Computed values

- Ti7GeO16 (Pc), (001) facet: r²SCAN surface energy per unit area 1.16 J m-2
- AgCu2SbSe4 (I-42m): r2SCAN+rVV10 formation energy per atom -0.18 eV/atom
- YTi2Ga4 (I4/mmm): r²SCAN theoretical Eg 0.00 eV
- Ni15O16 (R-3m), (10-14) facet: r²SCAN ΔE_ads(COOH) at the r²SCAN level -0.52 eV, ΔE_ads(HCOO) at the r²SCAN level -1.27 eV, adsorption energy of COOH relative to that of HCOO at the r²SCAN level 0.751 eV
- Pd6S (P-31c), (11-23) facet: RPBE surface energy per unit area 0.87 J m-2
- Y3Ni19B10 (C2/m), H_i: r²SCAN H binding energy (one added atom) -0.18 eV, partial atomic volume of a single added H atom 2.4 Å^3, total magnetic moment of the cell with one extra H atom relative to the pristine cell 0.00 μ_B
- wurtz-stannite Cu2MgSiSe4: HSE theoretical lowest direct bandgap 2.15 eV
- Ag2PbO2 (C2/c): HSE theoretical Eg 2.47 eV
- Mg3Al2 (P4132), (310) facet: r²SCAN work function 3.82 eV
- Lu6ScIn5O18 (Cm): r2SCANh theoretical Eg 3.42 eV
- CuGa2AsSe2 (Cm), (51-2) facet: r2SCAN+rVV10 IE (semilocal DFT) 4.91 eV, EA (semi-local DFT) 4.31 eV
- alpha-Bi2Mo3O12, Na_i: r2SCAN, against HSE06's band edges donor level below the CBM 0.74 eV, distance of the deepest charge transition level from the closer band edge 0.74 eV
- BiSb3Te6 (R-3m): r2SCAN+rVV10 D_calc 6.66 g/cm³, energy relative to competing phases -4 meV atom⁻¹, E_coh per atom 2.76 eV/atom
- ThWGe2 (Pnma), (010) facet: r2SCAN+rVV10 surface energy per unit area 1.46 J m-2
- CuBe2GaSe4 (I-4): r2SCAN+rVV10 formation energy per atom -0.73 eV/atom
- BaAu12 (I4/mmm): RPBE (remark: +0.03 eV on another face) E_ads(H) from RPBE -0.17 eV
- CsAlTe3 (P21/c): r²SCAN rigidity modulus 4 GPa, Young's modulus of elasticity 11 GPa
- NaSr3Zr4(AsO4)8 (P1): r2SCANh theoretical Eg 1.73 eV
- LiNi4O5 (C2/m): r²SCAN magnetic moment per atom 0.00 μ_B/atom
- weberite-type Sm3TaO7 (Cmcm), (110) facet: r²SCAN surface energy per unit area 1.18 J m-2
- BaW2O6 (Cmcm): HSE average volume per atom 13.9 A^3/atom
- CaCd15Zn8Se16S8 (P1): HSEsol magnetic moment per atom 0.00 μ_B/atom
- MgZr(PO4)2·4H2O (P-1): r2SCAN+rVV10 bulk modulus 40 GPa
- Ru4Ir3 (P63/m), (0001) facet: r²SCAN molecular H2O adsorption energy (DFT, r2SCAN) -0.64 eV